With r2SCAN, we obtain for orthorhombic LiTl in Cmce a resistivity times mean free path along worst axis of 29.5 ×10⁻¹⁶ Ω m².
With r2SCAN, we obtain for monoclinic cobalt monogermanide in C2/m a colour CIELAB (L*) of 73, a colour CIELAB (a*) of 3, a colour CIELAB (b*) of 2 and a colour CIELAB (C*) of 3.
With r2SCAN, we obtain for tetragonal HfNbRu2 in P4/mmm a states at Fermi level with spin-orbit coupling of 0.79 per eV per atom and a cohesive energy with spin-orbit coupling of 6.68 eV/atom.
Calculations on monoclinic RbMnF4·H2O in C2/c with r2SCAN+U yield an elastic constant (C11) of 68.3 GPa, an elastic constant (C12) of 25.9 GPa, an elastic constant (C13) of 17.8 GPa, an elastic constant (C22) of 34.2 GPa, an elastic constant (C23) of 14.2 GPa and an elastic constant (C33) of 40.8 GPa.
Calculations on triclinic C12H12Cl3N2Sb in P-1 with r2SCAN+rVV10 yield a distance to the next valence band of 0.18 eV.
With r2SCAN, we obtain for C15 LuFe2 in Fd-3m a states at the Fermi level of 1.01 per eV per atom.
Calculations on monoclinic Zr3Fe in C2/m with r2SCAN yield a plasma frequency of 2.40 eV, a rms Fermi velocity of 2.19 ×10⁵ m/s, a resistivity times mean free path of 20.3 ×10⁻¹⁶ Ω m², a lowest plasma frequency of 1.53 eV, a highest plasma frequency of 3.45 eV and a resistivity times mean free path along best axis of 10.7 ×10⁻¹⁶ Ω m².
With r2SCAN, we obtain for Ca3Ga2Si2 in C2/m a colour CIELAB (L*) of 70, a colour CIELAB (a*) of 5, a colour CIELAB (b*) of -1 and a colour CIELAB (C*) of 5.